With DFT-PBEsol, we obtain for Ba4Ti3O10 in I4/mmm, tetragonal (in the unit cell of Ba4Ge3O10) (remark: doubtful) a directionally averaged hole effective mass (harmonic mean) of 1.613 mₑ. With DFT-r2SCAN, we obtain for ZnIn2SnN4 in Pm (on the lattice of ZnGa2SnN4) a Debye temperature (elastic) of 334.3 K.